YRuIn3 (Pm-3m), Co substituting for Ru, 1 in 6
functional: DFT-HSE06
near-Fermi-level density of states (DOS, window half-width ≈ 0.4 eV): 0.345 states/eV per atom

Sc<sub>2</sub>V<sub>3</sub>O<sub>8</sub> (C2/m)
functional: DFT-PBEsol
near-Fermi-level density of states (DOS, window half-width ≈ 0.4 eV): 0.474 states/eV per atom
spin polarisation of the electronic states near the Fermi level: 69.24 %
max. atomic spin moment m<sub>s</sub>: 1.369 μB

LaY<sub>3</sub>AgAu (I4/mmm)
functional: DFT-r2SCAN
E<sub>f</sub>: -0.42 eV per atom

tetragonal Ba2NdCu2NbO8 (P4/mmm), substitutional K on the Ba site, substituted fraction x = 1/4
functional: DFT-PBEsol
near-Fermi-level density of states (DOS, window half-width ≈ 0.4 eV): 0.558 states/eV per atom
max. atomic spin moment m<sub>s</sub>: 2.603 μB

MgTi<sub>2</sub>Ga<sub>2</sub>(100) (P4/mbm), 10.4 Å thick film
functional: EV93
electron work function: 3.36 eV

ZrNi<sub>4</sub>Ag (F-43m)
functional: r2SCAN+rVV10
near-Fermi-level density of states (DOS, window half-width ≈ 0.4 eV): 0.684 states/eV per atom

Cd<sub>4</sub>ZnSTeSe<sub>3</sub> (C2)
functional: Stillinger-Weber (force field)
B<sub>0</sub>: 56 GPa

Ca<sub>5</sub>Mg<sub>4</sub>Y(101) (P4/mmm), 11.4 Å thick film
functional: HSE12s
computed energy band gap: 0.00 eV

Zr<sub>2</sub>Ni<sub>4</sub>GaSb (P-3m1), neutral vacant Sb site (Va<sub>Sb</sub>), 32-atom supercell
functional: DFT-HSE06
near-Fermi-level density of states (DOS, window half-width ≈ 0.4 eV): 0.396 states/eV per atom

TaNiGe (Pnma)
functional: DFT-HSE06
near-Fermi-level density of states (DOS, window half-width ≈ 0.4 eV): 0.368 states/eV per atom

Hf<sub>2</sub>TiCu<sub>3</sub>Ga<sub>3</sub> (Amm2)
functional: r2SCAN+SOC
volume: 15.3 Å³/atom

Hf<sub>3</sub>Se<sub>2</sub> (I4/mmm), two-dimensional (2D) nanosheet, N = 3 layers
functional: r2SCAN+D3(BJ)
near-Fermi-level density of states (DOS, window half-width ≈ 0.2 eV): 0.290 states/eV per atom

Ir<sub>5</sub>Al<sub>6</sub> (Immm)
functional: SevenNet-0 (machine-learned potential)
remark: without LO-TO splitting
maximum zone-center phonon frequency (no LO-TO splitting): 353 1/cm

Hf<sub>2</sub>ZrSnS<sub>8</sub> (C2/m), two-dimensional (2D) nanosheet, N = 3 layers
functional: rVV10
m<sub>e</sub>*: 0.37 m0

Ru<sub>4</sub>Ga (I4/m)
functional: DFT-PBEsol
near-Fermi-level density of states (DOS, window half-width ≈ 0.4 eV): 1.171 states/eV per atom

AuGaTe<sub>2</sub> (I-42d)
functional: DFT-r2SCAN
computed energy band gap: 0.00 eV

Cu3AgSn2S4Se2 (P1)
functional: PET-OMAD-S (machine-learned potential)
Voigt–Reuss–Hill shear modulus: 20.09 GPa
Hill Young's modulus E<sub>H</sub>: 54.71 GPa
ω<sub>max</sub>(Γ) of the simulation cell: 344.1 1/cm
mixing energy relative to Ag<sub>2</sub>SnS<sub>2</sub>Se and Cu<sub>2</sub>SnS<sub>2</sub>Se in the Cmc21 structure: 3.521 meV/atom
Poisson's ratio from the Hill-averaged bulk and shear moduli: 0.362
isotropic aggregate V<sub>P</sub>: 4.181 km/s

K2LiSb (Cmcm), Co substituting for Li, 1 in 8
functional: HISS
computed largest gap near E<sub>F</sub>: 1.656 eV
computed occupied-unoccupied gap: 1.656 eV
total spin magnetic moment of the cell: 2 μB
max. atomic spin moment m<sub>s</sub>: 1.999 μB

scheelite-type BaWO<sub>4</sub> (I4<sub>1</sub>/a), Ni substituting for W (Ni<sub>W</sub>), 1 out of 8
functional: r2SCAN+rVV10
substitutional energy: 10.96 eV

V15Rh (Pm-3m), neutral V vacancy (site 1 of 4), 32-atom cell
functional: optB88-vdW
near-Fermi-level density of states (DOS, window half-width ≈ 0.4 eV): 1.337 states/eV per atom

Nb<sub>3</sub>S<sub>4</sub> (P6<sub>3</sub>/m), Fe substituting for Nb (Fe<sub>Nb</sub>), 1 out of 12
functional: AM05
remark: doubtful: it includes the strain energy of another functional's geometry
substitutional energy: 2.12 eV

Lu<sub>2</sub>ScAlO<sub>6</sub> (C2/m), Zr substituting for Sc (Zr<sub>Sc</sub>), 1 out of 4
functional: r2SCAN+D3(BJ)-ATM
substitutional energy: 2.51 eV

HgPbTe<sub>2</sub> (P4/mmm)
functional: DFT (LDA)
mixing energy relative to PbTe and HgTe in the Fm-3m structure: 60.99 meV/atom
Voigt–Reuss–Hill shear modulus: 18.52 GPa
Hill Young's modulus E<sub>H</sub>: 50.22 GPa
polycrystalline transverse sound velocity: 1.401 km/s
Debye temperature from elastic wave velocities: 152.5 K

ZrP2O7 (Pnnm), (001) surface, 8.2 Å film
functional: DFT-PBEsol
ionization potential (IP): 7.29 eV